Simulation summary

1. HBr on AlN(10-10) with every top Al capped by one OH and every top N capped by one H, coverage 1.08 per nm², reacted: split into Br (unbound) and H (on O), 1 Br-H bond opened: ωB97M-V//r2SCAN+rVV10 (remark: not checked against measurements; the surface is metastable, as it has a lower form; other products may be lower) energy change on reactive adsorption of the gas-phase molecule (negative if exothermic) -0.80 eV
2. SiH₂Cl₂ on the (111) face of fluorinated bixbyite In₂O₃ with 10.1 F/nm², coverage 0.56 per nm², reacted: split into SiH2FCl (with F from the surface, unbound) and Cl (on In), 1 Si-Cl bond opened: RPBE-D3//r2SCAN+rVV10 (remark: not checked against measurements; one of several forms of this termination; other products may be lower) energy change on reactive adsorption of the gas-phase molecule (negative if exothermic) -1.09 eV
3. EtSH adsorbed on bare tetragonal SrTiO3(001), SrO-ended, coverage 0.83 per nm², reacted: split into C2H5S (on Sr) and H (on O), 1 S-H bond opened: rev-vdW-DF2//r2SCAN+rVV10 (remark: not checked against measurements; the real surface's reconstruction is left out; other products may be lower) energy change on reactive adsorption of the gas-phase molecule (negative if exothermic) -1.65 eV
4. OH adsorbed on α-cristobalite SiO2(101) with 4.9 NH2 per nm², coverage 0.61 per nm², reacted: its O on 1 Si, H2N came loose from the slab, and in the surface 1 Si-N bond opened: r2SCAN+rVV10 (remark: not checked against measurements; the surface is metastable, as it has a lower form; other products may be lower) energy change on reactive adsorption of the gas-phase molecule (negative if exothermic) -1.33 eV
5. AlMe2(OiPr) adsorbed on bare GaN(10-10), coverage 1.01 per nm², reacted: split into AlC4H10O (on Ga and N) and CH3 (on Ga), 1 Al-C bond opened: rev-vdW-DF2//r2SCAN+rVV10 (remark: not checked against measurements; counts from the monomer, though the vapour can be largely dimers; other products may be lower) energy change on reactive adsorption of the gas-phase molecule (negative if exothermic) -3.72 eV
6. Cl2 adsorbed on bare Ni(111), coverage 1.20 per nm², reacted: split into 2 × Cl (on Ni), 1 Cl-Cl bond opened: rev-vdW-DF2 (remark: the same calculation in r2SCAN+rVV10 missed its lab check) energy change on reactive adsorption of the gas-phase molecule (negative if exothermic) -4.42 eV
7. BCl₃-adsorbed fluorinated α-Al₂O₃(0001) slab with 5.1 terminal and 5.1 bridging F per nm², coverage 0.73 per nm², reacted: split into BCl2 (on F) and Cl (on Al), 1 B-Cl bond opened: ωB97M-V//r2SCAN+rVV10 (remark: not checked against measurements; other products may be lower) energy change on reactive adsorption of the gas-phase molecule (negative if exothermic) -0.99 eV
8. C₂H₄ on Si(100)-(2×1) with each dimer atom capped by a single F, coverage 0.85 per nm², reacted: 2 of its C on 1 Si, inserted into a surface bond, and in the surface 1 Si-Si bond opened: RPBE-D3//r2SCAN+rVV10 (remark: not checked against measurements; other products may be lower) energy change on reactive adsorption of the gas-phase molecule (negative if exothermic) -1.46 eV
9. SiMe3Cl adsorbed on bare 4H-SiC(11-20), coverage 0.93 per nm², reacted: split into SiC2H6Cl (on C and Si) and CH3 (on Si), 1 Si-C bond opened: RPBE-D3//r2SCAN+rVV10 (remark: the same calculation in r2SCAN+rVV10 missed its lab check; other products may be lower) energy change on reactive adsorption of the gas-phase molecule (negative if exothermic) -2.81 eV
10. atomic N adsorbed on β-Si3N4(0001) with 6.0 Si-H and 6.0 NH per nm², coverage 0.67 per nm², reacted: NH (with H from the surface, on Si): RPBE-D3//r2SCAN+rVV10 (remark: not checked against measurements; other products may be lower) energy change on reactive adsorption of the gas-phase molecule (negative if exothermic) -3.98 eV
11. SiMe3(NMe2) adsorbed on bare tetragonal W2N(001), of the β-Mo2N type, coverage 0.68 per nm², reacted: split into SiC4H12N (on W) and CH3 (on W), 1 Si-C bond opened: r2SCAN+rVV10 (remark: this method missed its lab check; the surface is metastable, as it has a lower form; other products may be lower) energy change on reactive adsorption of the gas-phase molecule (negative if exothermic) -2.46 eV
12. HBr adsorbed on the clean anatase TiO₂(001) surface, coverage 0.78 per nm², reacted: split into Br (on Ti) and H (on O), 1 Br-H bond opened: r2SCAN+rVV10 (remark: not checked against measurements; the real surface's reconstruction is left out; the surface is metastable, as it has a lower form; other products may be lower) energy change on reactive adsorption of the gas-phase molecule (negative if exothermic) -2.28 eV
13. XeF2 adsorbed on bare bixbyite Y2O3(111), coverage 0.52 per nm², reacted: split into Xe (on Y) and 2 × F (on Y), 2 Xe-F bonds opened: RPBE-D3//r2SCAN+rVV10 (remark: not checked against measurements; other products may be lower) energy change on reactive adsorption of the gas-phase molecule (negative if exothermic) -3.94 eV
14. Si(OEt)4 adsorbed on bare monoclinic HfO2(001), coverage 0.95 per nm², reacted: split into SiC6H15O3 (on Hf and O) and C2H5O (on Hf), 1 Si-O bond opened: RPBE-D3//r2SCAN+rVV10 (remark: not checked against measurements; the surface is metastable, as it has a lower form; other products may be lower) energy change on reactive adsorption of the gas-phase molecule (negative if exothermic) -3.31 eV
15. Zr(NMe2)4 adsorbed on bare TiN(111), ending in Ti, coverage 0.68 per nm², reacted: split into ZrC8H22N4 (on Ti) and 2 × H (on Ti), 2 C-H bonds opened: r2SCAN+rVV10 (remark: this method missed its lab check; the slab's magnetism is unchecked; the slab's magnetism is probably much exaggerated; other products may be lower) energy change on reactive adsorption of the gas-phase molecule (negative if exothermic) -8.03 eV
16. TaCl₅ on the clean wurtzite ZnO(10-10) surface, coverage 0.75 per nm², reacted: split into TaCl3 (on O and Zn) and 2 × Cl (on Zn), 2 Ta-Cl bonds opened: rev-vdW-DF2//r2SCAN+rVV10 (remark: not checked against measurements; other products may be lower) energy change on reactive adsorption of the gas-phase molecule (negative if exothermic) -3.47 eV